Calculated properties

Q: What does HSE06 hybrid DFT give for a vanadium atom occupying a silicon lattice site adjacent to antisite carbon on the silicon sublattice in 4H-silicon carbide (4H polytype, charge 0, spin 1/2, on the quasi-cubic site of Si and the quasi-cubic site of Si, about C1 symmetry, nucleus: C with 4 C at 1.62 to 1.67 Å, part of the defect, 3.07 Å from the atom with the most spin)?
A: The principal ¹³C hyperfine coupling constant of smallest magnitude is 20.0 MHz, the principal ¹³C hyperfine coupling constant of intermediate magnitude is 20.3 MHz, the ¹³C hyperfine principal value Azz (largest in magnitude) is 25.2 MHz and the core-polarization correction to the ¹³C Fermi-contact hyperfine coupling is -1.28 MHz.

Task: estimate the PBEsol ΔSCF on r2SCAN geometries result for the vacancy–lithium complex (Vac_O–Li_Mg) in rock-salt magnesium oxide (charge -1, atom: Mg with 5 O at 2.11 to 2.12 Å, 2.1 Å from the defect) (remark: such values missed their lab check, which had only other elements; the frozen core may make Mg's shifts 10 to 20% too large).
Answer: Mg 2p XPS chemical shift relative to the defect-free host -0.75 eV

Q: What does HSE06 hybrid DFT give for an N dangling bond (backed by two Si and one Ga) near the interface of Si3N4 on the polar faces of GaN (1.3 Å into the amorphous Si3N4 from interface 1, the Ga face, (0001), of GaN against Si3N4, Fermi level at the VBM of GaN, against H2 molecules) (remark: one site in one model; not checked against measurements)?
A: The formation energy in charge state +1, referenced to the H-passivated site is 1.25 eV and the formation energy in charge state -1, referenced to the H-passivated site is 3.30 eV.

Task: estimate the r2SCAN + one-dimensional multiphonon theory with HSE06 coupling result for Au on In's site in bixbyite In2O3 (Ia-3) (on the In site with 6 O neighbours at a mean 2.18 Å, net spin 0 μB at charge +2 and 1 μB at charge +1) (remark: one charge is never the lowest (negative U); from an extrapolated curve; other routes probably dominate; such values missed their lab check badly, and real capture can be far faster).
Answer: direct multiphonon electron capture cross-section at room temperature, charge state +2 4.6e-15 cm²

Q: What does r2SCAN + Boltzmann transport with a constant relaxation time give for Ta2NiSe7 (C2/m) (r2SCAN structure, axes b < a < c) (remark: this method missed its lab check on Hall coefficients for a constant mean free path; without dispersion, so weakly bound layers or chains may lie too far apart; so anisotropic that a polycrystal's value can lie far from the mean)?
A: The directionally averaged low-field Hall coefficient R0 at T = 295 K is 44.9 ×10⁻¹⁰ m³/C.

Task: estimate the r2SCAN on HSE06 geometries result for the scandium–aluminum complex (Sc_Hf–Al_Hf) in hafnia (HfO2) (Pca21) (charge -1, spin 1/2, about C1 symmetry, nucleus: O with 1 Al at 1.91 Å, 1 Hf at 2.29 Å and 1 Sc at 2.57 Å, with the most spin) (remark: this charge is never the stable one; the electron may be partly the host's own).
Answer: ¹⁷O CQ -11.3 MHz and net spin within the atom's Voronoi cell 0.707 electrons

Q: What does HSE06 hybrid DFT give for the sulfur–bismuth complex (S_Si–Bi_Si) in diamond cubic silicon (Fd-3m) (charge 0, spin 1/2, about Cs symmetry, nucleus: Si with 4 Si at 2.36 to 2.37 Å, 5.85 Å from the atom with the most spin, mean of 2 alike) (remark: probably depends on the cell's size)?
A: The net spin within the atom's Voronoi cell is 0.009 electrons, the s contribution to the site's PAW-sphere spin magnetisation is 0.002 electrons and the PAW-sphere p spin population of the atom is 0.002 electrons.

Q: What does rev-vdW-DF2 give for the reaction SiCl4* → SiCl3* + Cl* on Si-terminated tetragonal WSi2(112) precovered with 4.8 Cl per nm² (1.24 nm² cell) (remark: this method missed its lab check on clean surfaces' barriers; the surface itself rearranges; the layer rearranges into a higher form than its reference, and a lower one may exist; the barrier may be too high, as the path starts above the reactants' lowest state)?
A: The transition-state energy relative to the separately adsorbed products is 1.78 eV.

Task: estimate the HSE06 ΔSCF result for an O atom (bonded to 2 Si at 1.62 Å with an angle of 132°; 3.3 Å from the defect's centre; 2.5 Å into the amorphous SiO2 from the interface) at a Si dangling bond (backed by three Si, a centre of the Pb family) with added F (charge 0; 0.1 Å into the Si from the interface) in a stack of SiO2/Si(110) (remark: atoms' shifts narrowly missed their lab check; one small model of the interface).
Answer: defect-induced shift in the O 1s binding energy of the same atom -0.08 eV

Task: estimate the r2SCAN+rVV10//rev-vdW-DF2 result for the reaction Ti(C6H6)* → Ti(cyclo[CCHCHCHCHCH])* + H* on Si/Ti-terminated Ti5Si3(0001) (remark: the same calculation in rev-vdW-DF2 missed its lab check; run without spin, with rev-vdW-DF2's change with spin added; the program warned about an electronic state).
Answer: forward activation barrier from the adsorbed reactant 0.82 eV

Q: What does HSE06 on r2SCAN+rVV10 geometries give for polar orthorhombic (Pca21) ZrO2 with Sc on 6.25% of the cation sites and H on 3.12% of the anion sites (cell relaxed to zero stress, single Zr30Sc2O62H2 SQS, lowest-energy polarization inversion path found with no imposed uniformity, 32 f.u.)?
A: The calculated bandgap energy (at the transition state) is 5.50 eV.

Task: estimate the r2SCAN+rVV10 result for the etch step CH3Cl(g) → CH3 (on 1 P) + Cl (on 1 In) (CH3Cl breaking its C-Cl bond) on bare InP(110) (1.47 nm² cell) (remark: not checked against measurements).
Answer: adsorption energy before reaction (negative if bound) -0.59 eV and reaction energy from the separated reactants to the product -1.82 eV

Task: estimate the HSE06+rVV10 on r2SCAN+rVV10 geometries result for single Cs atom on S-deficient freestanding monolayer GaS, one S atom removed from the top surface (remark: not checked against measurements).
Answer: energy barrier for penetration through the sheet from above, measured from the landing site 5.18 eV and bottom-to-top penetration barrier (Eb) from the as-landed adsorbed state 5.16 eV

Task: estimate the r2SCAN meta-GGA result for the 12 O atoms (those within 4 Å of the defect) at an O vacancy (charge +2; the missing O was bonded to 2 Ga and 1 Zn; nearest metals Ga at 2.0 Å, Zn at 2.1 Å, Zn at 2.7 Å, Ga at 3.2 Å and Ga at 3.2 Å) in a-InGaZnO (In:Ga:Zn = 2:3:1) (remark: not checked against measurements; a learned potential made the glass; includes a lasting rearrangement of the glass; without the cell's charged background, about 0.2 eV higher per unit of positive charge).
Answer: average initial-state O 1s BE shift vs. the same atoms in the defect-free cell 0.41 eV

Task: estimate the r2SCAN molecular dynamics result for one impact of a neutral 50 eV Ar atom on adsorbate-free Si0.5Ge0.5(100) with p(2×2) dimer buckling (normal incidence, aimed 0.1 Å from the highest Si atom, along a line passing 0.10 Å from Si 0.9 Å below the top and 1.97 Å from Ge 3.1 Å below the top, slab at 0 K, depths measured down from the host's highest atom, negative above it) (remark: the slab is thin for this impact; one trajectory, not a mean).
Answer: projectile depth in the 0.8 fs snapshot -3.02 Å, projectile depth in the 5 fs snapshot -2.37 Å, projectile depth in the 9.2 fs snapshot -1.72 Å, projectile depth in the 13.4 fs snapshot -1.07 Å, projectile depth in the 17.9 fs snapshot -0.43 Å and projectile depth in the 20.1 fs snapshot -0.21 Å

Task: estimate the r2SCAN meta-GGA result for a Zn atom (bonded to 4 O; 2.33 Å from the defect) at interstitial H (charge +1; as a hydroxyl; nearest metals Zn at 2.3 Å, Zn at 2.5 Å, Zn at 2.5 Å, Zn at 2.5 Å and In at 2.6 Å) in a-InZnO (In:Zn = 1:3) (remark: not checked against measurements; a learned potential made the glass; without the cell's charged background, about 0.2 eV higher per unit of positive charge; with the core hole its sign may differ).
Answer: initial-state Zn 1s core-level binding energy shift relative to the Zn average in the defect-free film 0.21 eV and Zn 1s BE shift (initial state only, same atom, defective minus pristine) 0.59 eV

Task: estimate the r2SCAN-D4//rev-vdW-DF2 result for solid Al2(C6H14NO)2(Me)4 (C6H14NO has SMILES CC(C)N([O-])C(C)C) (1 formula unit per primitive cell of the P-1 molecular crystal) (remark: the same calculation in rev-vdW-DF2 missed its lab check on differences between like compounds; melting and decomposition are ignored; this method overstates metal-organics' vapor pressures, on average over tenfold; a very soft mode may overstate the entropy and pressure).
Answer: log10 of the 25 °C saturation vapor pressure in Pa -1.7, log10 of the 125 °C saturation vapor pressure in Pa 3.1, log10 of the 175 °C saturation vapor pressure in Pa 4.7, log10 of the 225 °C saturation vapor pressure in Pa 6.0 and sublimation point at 1 Torr 372 K

Task: estimate the harmonic transition-state theory on rev-vdW-DF2 result for the splitting of surface-bound MoBr into surface-bound Mo and Br atoms on (10-11)-oriented, Si-terminated hexagonal MoSi2 (remark: this method missed its lab check on barriers; no saddle, and the path may rise further).
Answer: base-10 logarithm of the forward reaction rate constant in s⁻¹ at 200 °C 4.7, base-10 logarithm of the forward reaction rate constant in s⁻¹ at 300 °C 6.1 and base-10 logarithm of the forward reaction rate constant in s⁻¹ at 400 °C 7.1

Q: What does HSE06 on r2SCAN+rVV10 geometries give for vacancy-compensated Eu-doped Pca2₁ ZrO2, Eu on 6.25% of cation sites and vacancies on 1.56% of O sites (stress-free, one Zr30Eu2O63 SQS, homogeneous ferroelectric reversal, oxygen shifting across the cation planes via the Pbcm phase) (remark: 4f levels left out)?
A: The calculated bandgap energy (at the transition state) is 4.64 eV.

Task: estimate the HSE06 on r2SCAN geometries result for an O atom (bonded to 3 In; 2.82 Å from the defect) at interstitial H (charge -1; as a hydroxyl; nearest metals In at 2.5 Å, In at 2.5 Å, In at 2.6 Å, In at 2.8 Å and In at 3.2 Å) in a-InGaO (In:Ga = 3:1) (remark: such values missed their lab check; a learned potential made the glass; metals trap two of the electrons, and in HSE06 such forms are almost never as stable as charge +1; includes a lasting rearrangement of the glass).
Answer: NQCC C_Q for ¹⁷O 4.50 MHz

Task: estimate the r2SCAN+rVV10 result for one Ne atom in amorphous Y2Si2O7 (at one cell's bottleneck, in a ring of 3 Y, 2 Si and 5 O atoms, centred 1.42 Å from the nearest atom of the undisturbed glass, closest contact Ne to O 2.32 Å) (remark: a learned potential made the glass; bonds of the glass change).
Answer: distance covered in the barrier-crossing hop 3.8 Å, greatest start-to-end displacement of an atom of the glass matrix in the activated hop 0.3 Å, single-hop migration barrier from the shallower site (coarser settings) 0.64 eV and ETS − E(deeper site) for that single hop at coarser settings 0.79 eV

Q: What does HSE06 on r2SCAN geometries give for a Zn atom (neighbours O at 1.90, 1.92 and 1.95 Å; nearest metal Ga at 2.88 Å; 1.6 Å from the defect) at an O vacancy with one H 3.8 Å away (charge 0; as H on metal; the missing O was bonded to 2 In and 1 Zn; the metals nearest to the vacant site are Zn at 1.6 Å, Ga at 1.8 Å, Zn at 2.2 Å, Zn at 3.1 Å and In at 3.1 Å) in a-InGaZnO (In:Ga:Zn = 2:1:2) (remark: not checked against measurements; a learned potential made the glass; the isotropic part lacks core polarization; this form is never the stable one in HSE06)?
A: The isotropic ⁶⁷Zn hyperfine coupling constant is 102 MHz, the smallest-magnitude principal value of the ⁶⁷Zn hyperfine tensor is 91.0 MHz, the principal value of A(⁶⁷Zn) with the second-largest magnitude is 93.0 MHz and the largest-magnitude principal component of the zinc-67 hyperfine interaction is 120 MHz.

Q: What does r2SCAN ΔSCF on HSE06 geometries give for an N atom (bonded to 3 Si at 1.68 to 1.72 Å; 3.4 Å from the defect's centre; 3.8 Å into the amorphous Si3N4 from the other interface) at interstitial H (charge +1; 4.2 Å into the amorphous Si3N4 from the interface) in a stack of Si3N4/Si(001) (remark: atoms' shifts narrowly missed their lab check; one small model of the interface)?
A: The N 1s XPS peak shift toward higher binding energy from the average position inside the amorphous Si3N4 before the defect is introduced is 0.32 eV.

Task: estimate the optB88-vdW//rev-vdW-DF2 result for MoO2Cl2 on Mo3Si(110) with Si termination and an H precoverage of 14.8 per nm² (A = 1.35 nm²) (remark: the same calculation in rev-vdW-DF2 missed its lab check on clean surfaces; the layer rearranges into a higher form than its reference, and a lower one may exist; an adsorbed state may be short-lived).
Answer: ΔE_ads (negative for stable adsorption) -2.24 eV

Task: estimate the DD-PBE0 on HSE06 geometries result for the iron–fluorine complex (Fe_Ga–F_N) in hexagonal gallium nitride (charge +1, spin 2, about Cs symmetry, nucleus: Fe with 3 N at 1.94 to 1.95 Å, part of the defect and with the most spin).
Answer: net spin within the atom's Voronoi cell 3.598 electrons

Task: estimate the RPBE on rescaled r2SCAN geometries result for a free-standing (112) slab, 1.09 nm thick, of niobium phosphide (NbP) (I41md) (10 atomic layers thick, different top and bottom surfaces, ordered adsorption of H (3.4 atoms/nm²) on the Nb-terminated top only, conduction along [1-10] at 300 K) (remark: not checked against measurements; functionals differ widely on its moments).
Answer: G_ball/W (ΔEF = -0.2 eV) 1.69 G₀/nm, G_ball/W (ΔEF = -0.1 eV) 2.11 G₀/nm, G_ball/W (ΔEF = +0.1 eV) 3.43 G₀/nm and G_ball/W (ΔEF = +0.2 eV) 3.69 G₀/nm

Q: What does ωB97X-D3(BJ) give for Co(acac)2 + Cl → Co(CH3C(O)CHC(CH2)O)(acac) + HCl in the gas phase (acac: acetylacetonate)?
A: The molar reaction entropy ΔrS at T = 298 K and p = 1 bar is 25.4 J/(mol K) and the ΔZPE of reaction is -16.9 kJ/mol.

Q: What does HSE06 on r2SCAN+rVV10 geometries give for zinc-blende-type GaN alloyed with Be and Ti at cation fractions of 4.17% and 4.17%, respectively (no applied stress, one SQS realization with cell contents Ga44Be2Ti2N48) (remark: this method missed its lab check)?
A: The calculated bandgap energy (counting any defect levels) is 3.19 eV.

Task: estimate the harmonic transition-state theory on r2SCAN+rVV10//rev-vdW-DF2 result for the reaction Rh(EtCp)(cod)* → Rh(EtCp)* + cod* on Rh(111) precovered with 10.2 H per nm² (1.57 nm² cell, cod: 1,5-cyclooctadiene) (remark: the same calculation in rev-vdW-DF2 missed its lab check on clean surfaces' barriers; any barrier to entering the layer is left out; DFT didn't follow the whole path; the slab's lower magnetic state isn't used; may be too fast, as any rise to the separated fragments isn't counted).
Answer: common logarithm of the reaction probability per surface collision from the gas phase at 300 °C, layer blocking not included -1.1

Q: What does r2SCAN meta-GGA give for near-interfacial V_O in Si0.75Ge0.25(001)/SiO2/HfO2 (Si0.75Ge0.25 pseudomorphic to Si) (2.6 Å into the amorphous SiO2 from interface 1, the upper (001) face of Si0.75Ge0.25 against SiO2, total charge 0, reaction: among the atoms of Si-Si + a free H atom, a step that breaks Si-H and forms Si-Si and Si-H) (remark: one path at one site in one model; not checked against measurements)?
A: The final-state total energy relative to the neutral site and atomic H in vacuum is -2.79 eV.

Task: estimate the RPBE ΔSCF on r2SCAN+rVV10 geometries result for a C atom (in C5H7O2; bonded to 3 H and C; one of 2 alike) of reacted acetylacetone (enol) (split into C5H7O2 (on Mo) and H (on Mo)) on Mo(110)-(2×1) with 0.5 ML of O in threefold hollow sites (adsorbed at a surface density of 0.89 × 10¹⁴ per cm²) (remark: not checked against measurements; other products may be lower).
Answer: core-level C 1s binding-energy shift (relative to C bonded to 3 H and C in gaseous Hacac, a mean over 2 such atoms, after adding the adsorbate-free surface's work function) -0.86 eV

Q: What does HSEsol give for the yttrium–niobium complex (Y_Zr–Nb_Zr) in monoclinic zirconium dioxide (P21/c) (minimum-energy configuration at every charge state) (remark: not checked against measurements)?
A: The P_min (q = 0), lowest principal value of the elastic dipole tensor Pij (P > 0 for expansion) is 0.3 eV, the intermediate eigenvalue of the elastic dipole tensor in charge state 0 (positive for lattice expansion) is 2.2 eV and the largest principal value of the elastic dipole tensor in charge state 0 (positive for lattice expansion) is 4.9 eV.